DFT results

At the PET-OMat-S (machine-learned potential) level, MgCo5 (P-62m) shows a bulk modulus B0 of 113 GPa.

According to r2SCAN meta-GGA, VFe₄ intermetallic (I4/mmm) (remark: doubtful) has a ρ of 7.586 g/cm³, an average distance from each atom to its closest neighbor of 2.495 Å, a unit-cell edge length a of 2.906 Å, a unit-cell parameter c of 14.22 Å and an average nearest-neighbor distance at the 8-coordinate V site of 2.509 Å.

At the HSE06 hybrid DFT level, ScGaAl₂N₄ (scandium gallium aluminum nitride) (P4̄2m) (+0.5% biaxial strain in the (001) plane) shows a calculated E_gap of 4.27 eV.

At the GGA-PBEsol level, GdSeF (P4/nmm) shows a stiffness matrix element C33 of 144.9 GPa, a stiffness matrix element C44 of 52.99 GPa, a maximum local spin moment of 6.893 Bohr magnetons, a ν (Hill average) of 0.278, an isotropic aggregate VP of 4.574 km/s and a transverse sound velocity vt of the polycrystalline aggregate of 2.538 km/s.